DFT results

When an O atom (bonded to 1 Ga and 2 Zn; 3.26 Å from the defect) at an O vacancy holding one H (charge +1; as H on metal; the missing O was bonded to 2 Ga and 2 Zn; nearest metals Zn at 1.7 Å, Ga at 1.7 Å, Ga at 2.3 Å, Zn at 2.6 Å and Zn at 3.6 Å) in amorphous InGaZnO4 is calculated with HSE06 on r²SCAN geometries (remark: such values missed their lab check; a learned potential made the glass), the ¹⁷O quadrupole coupling C_Q (eQV_zz/h) is 5.62 MHz.

When gaseous HfCl(NMe2)3⁺ (doublet, cation of: chlorotris(dimethylamido)hafnium) is calculated with ωB97X-D3(BJ), the Hirshfeld charge on Hf is 0.74 e, the Hirshfeld charge on Cl is -0.18 e, the minimum Hirshfeld charge of any NMe2 ligand is 0.00 e, the maximum dimethylamido ligand charge (Hirshfeld) is 0.41 e, the Hirshfeld spin density on Hf is -0.01 and the Hirshfeld spin density on Cl is 0.00.

We ran rev-vdW-DF2 on solid Zn(C10H20N3S2)2 (C10H20N3S2 has SMILES CCN(CC)C(=S)N=C([S-])N(CC)CC) (molecular solid crystallizing in P21/c, primitive cell containing 4 formula units) and found that its average zinc–sulfur bond length is 2.318 angstrom, its shortest non-bonded C...H distance between molecules is 2.57 angstrom, its nearest H–H distance between neighbouring molecules is 2.08 angstrom, its shortest non-bonded S...H distance between molecules is 2.83 angstrom and its shortest non-bonded Zn...C distance between molecules is 4.09 angstrom.

We ran HSE on In on Be's site in wurtzite BeO (P63mc) (remark: this method missed its lab check) and found that its maximum stable charge state, q_max is 1 e and its minimum stable charge state is -3 e.

When the insertion channel of the gas-phase SiH2 + SiCl(CH3)3 reaction leading to CH3Si(CH3)2SiH2Cl is calculated with PBE0-D3(BJ)//ωB97X-D3(BJ) (remark: the same calculation in ωB97M-V missed its lab check on activation energies), the enthalpy of activation at 298 K (singlet pathway, from separated reactants) is -29.7 kJ mol⁻¹.

We ran r²SCAN on the 13 O atoms (those within 4 Å of the defect) at an O vacancy holding one H (charge -1; as H on metal; the missing O was bonded to 2 In and 1 Ga; nearest metals Ga at 1.8 Å, In at 2.2 Å, In at 2.2 Å, Ga at 3.4 Å and In at 3.5 Å) in non-crystalline In–Ga–Zn oxide with [In]:[Ga]:[Zn] = 2:3:1 (remark: not checked against measurements; a learned potential made the glass; it may ionize in a larger cell; metals trap two of the electrons, and in HSE06 such forms are almost never as stable as charge +1; includes a lasting rearrangement of the glass; without the cell's charged background, about 0.2 eV higher per unit of positive charge) and found that its mean O 1s binding energy shift in the initial-state approximation, relative to the same atoms without the defect is 0.12 eV.

We ran CCSD(T)//ωB97X-D3(BJ) on the gas-phase dissociative electron attachment e⁻ + SeMe(SH) → SeMe⁻ + SH (remark: not checked against measurements) and found that its Eth (thermochemical, 0 K) is 0.64 eV.

We ran PBE0-D3(BJ)//ωB97X-D3(BJ) on the gas-phase dissociative ionization e⁻ + PdCp → Pd + Cp⁺ + 2 e⁻ (remark: not checked against measurements; a structure keeps a stray imaginary mode) and found that its Eth (thermochemical, 0 K) is 10.11 eV.